Crystal, Space group, Functional, Formation energy per atom [eV atom⁻¹]
tetragonal WCd₃N₄, I4̄2m, DFT (PBEsol), -0.01